Calculated properties

crystal  case  functional  E_surf [J m-2]
half-Heusler LaPtBi  (100) face, another cut of the same face  r2SCAN+rVV10  1.1